Simulation summary

| Formula | Case | Functional | Remark | d_avg of the bonds involved in the stretching mode [angstrom] | Cartesian force constant of the bonded pair projected onto the bond axis [eV/Å²] | Share of the assigned vibration in the band [%] |
|---|---|---|---|---|---|---|
| a-SiO₂ (4.1 OH/nm²) | band of the C-C stretch of CH bonded to two C and Hf (the higher in wavenumber of 2 such; 2 modes per cell) at the reacting site after the step O-H* + O-Hf(C5H5)(NMe2)2* → (O)2Hf(C5H5)(NMe2)* + HNMe2 (earlier: HfCp(NMe2)3 binds at O-H and loses NMe2 as HNMe2), supercell cross-section 1.5 nm² | r2SCAN+rVV10 | one small patch, and a learned potential made the glass; the product may have lower forms | 1.416 | 28.9 | 72 |